We ran r²SCAN on Pb2Ti3O8 (#12) (+0.5% biaxial strain parallel to (010)) and found that its strain-induced change in total energy is 0.290 meV/atom and its average in-plane stress (σ_xx + σ_yy)/2 (tensile > 0) is 0.701 GPa. We ran AM05 on MgTe (F-43m) (+1% uniaxial strain along [110]) and found that its strain-induced change in total energy is 0.974 meV/atom and its uniaxial stress (tension positive) is 0.352 GPa. We ran SG4 on CuPN2 (I-42d) (+0.75% uniaxial strain along [110]) and found that its strain-induced change in total energy is 0.410 meV/atom and its uniaxial stress (tension positive) is 2.017 GPa. When GaAl2N3 (#164) (+2% axial strain along [11-20] at fixed cross-section) is calculated with GGA-PBEsol, the strain-induced change in total energy is 5.556 meV/atom and the uniaxial stress (tension positive) is 10.58 GPa.